compound	space group	method	remark	ΔE$_f$ [eV per atom]
rhombohedral ordered PbS$_{0.25}$Te$_{0.75}$	R3m	DFT-r2SCAN	-	-0.52
HfTa2CrC4	C2/m	DFT-HSE06	-	-0.60
SnSiSSe3	P21/m	DFT-r2SCAN	doubtful: it includes the strain energy of another functional's geometry	-0.40
monoclinic PbSnZn$_2$Te$_4$	C2/m	DFT-r2SCAN	-	-0.28
tetragonal Pd$_2$NiSn	P4/mmm	DFT-r2SCAN	-	-0.34
monoclinic ordered ZnSiAs$_{1.5}$Sb$_{0.5}$	C2	SevenNet-0 (machine-learned potential)	-	-0.13
La2Co4MgZn	Amm2	DFT-PBEsol	-	0.11
monoclinic Si$_2$H$_4$O$_2$SSe	Pc	rVV10	-	-0.48